Compound & Space group & Case & Functional & Remark & Result \\
\hline
diamond cubic Si & - & Co–Zn complex (Co_i–Zn_Si), net magnetization 0 μB (q = +1), 1 μB (q = 0) & HSE06 hybrid DFT & may be a broken-symmetry spin state; the spin is unsure; the carrier changes its orbital on the way; such barriers missed their lab check, and real ones can be far lower & nonradiative electron capture barrier in the Marcus approximation, charge state +1 before capture 2.13 eV; height of the crossing point above the initial-state minimum in the configuration coordinate diagram, hole capture at q = 0 0.00 eV; non-radiative hole-capture barrier by Marcus theory, starting from charge state 0 0.00 eV \\
beta-Ga2O3 & C2/m & Li on Ga's site next to N on O's site, charge +1, spin 1, on the Ga site with 4 O at a mean 1.84 Å and the O site with 3 Ga at a mean 1.91 Å, about C1 symmetry, nucleus: N with 1 O at 1.27 Å, 1 Ga at 2.20 Å and 1 Li at 2.36 Å, part of the defect and with the most spin & HSE06 hybrid DFT & - & principal component of A(¹⁴N) with the smallest absolute value -9.91 MHz; ¹⁴N HFC principal value A_ii (second largest in magnitude) 46.3 MHz; principal ¹⁴N hyperfine coupling constant of largest magnitude 53.9 MHz; core-polarization contribution to the ¹⁴N isotropic hyperfine coupling constant -38.0 MHz \\
amorphous In-Zn oxide (In:Zn = 2:1) & - & O atom (bonded to 3 In and 1 Zn; 3.17 Å from the defect) at an O vacancy holding two H (charge +2; as one H on metal and a hydroxyl; the missing O was bonded to 1 In and 2 Zn; nearest metals Zn at 1.7 Å, In at 2.1 Å, Zn at 2.5 Å, In at 3.4 Å and In at 3.5 Å) & r2SCAN meta-GGA & such values missed their lab check; a learned potential made the glass & ¹⁷O NMR quadrupolar coupling parameter C_Q 2.79 MHz; quadrupolar asymmetry parameter η_Q 0.68 \\
quartz (SiO2) & P3221, no. 154 & Zr–C complex (ZrSi–CO), charge +1, spin 1/2, about C1 symmetry, nucleus: Si with 3 O at 1.60 to 1.72 Å and 1 C at 1.82 Å, 1.82 Å from the atom with the most spin & DD-PBE0 on HSE06 geometries & a lower, rearranged state exists; the isotropic part lacks core polarization & isotropic hyperfine constant a(²⁹Si) 31.5 MHz; anisotropic HF interaction constant b for ²⁹Si (defined by A∥ = a + 2b) -3.72 MHz \\
HfO2(001) (monoclinic, fluorinated, bridging F: 7.6 nm⁻²) & - & C atom (bonded to O, and to Hf of the surface) of intact adsorbed CO, surface concentration Γ = 0.95 nm⁻² & r²SCAN+rVV10 & one of several forms of this termination; the surface is metastable, as it has a lower form & interatomic distance between bonded C and O atoms 1.12 angstrom; d(C–Hf_surf) 2.51 angstrom; z − z(top heavy atom of the adsorbate-free surface) 1.2 angstrom \\
LiF(100) & - & ligand transfer F* + SiHCl(CH3)2 → H* + SiFCl(CH3)2, which hands H to a top Li atom (originally bonded to 5 F), A = 1.18 nm² per surface cell & HSE06-D3(BJ)//r²SCAN+rVV10 & not checked against measurements & adsorption energy before reaction (negative if bound) -0.56 eV; ΔE_rxn (separated reactants → separated products, lowest-energy surface configuration found) 1.16 eV \\
amorphous indium-gallium oxide (2:1 In:Ga) & - & In atom (neighbours O at 2.04, 2.10, 2.11 and 2.14 Å; nearest metal Ga at 3.38 Å; 4.35 Å from the defect) at an O vacancy (charge +1; the missing O was bonded to 2 In and 1 Ga; nearest metals In at 2.0 Å, Ga at 2.0 Å, In at 2.0 Å, In at 3.5 Å and In at 3.9 Å) & HSE06 on r²SCAN geometries & not checked against measurements; a learned potential made the glass; the structure isn't a minimum in HSE06; it may ionize in a larger cell; this method's Ga and In couplings were 30 to 70% too small in two measured radicals; the isotropic part lacks core polarization; this form is never the stable one in HSE06 & isotropic part of the ¹¹⁵In hyperfine tensor 111 MHz; weakest principal hyperfine coupling to the indium-115 nucleus 110 MHz; middle eigenvalue of the In-115 hyperfine matrix (ordered by magnitude) 110 MHz; strongest principal hyperfine coupling to the indium-115 nucleus 113 MHz \\
gas-phase dissociation NbCl5(py)⁺ → NbCl5 + pyridine⁺ & - & py: pyridine & ωB97M-V//ωB97X-D3(BJ) & not checked against measurements & E_diss at 0 K 0.87 eV \\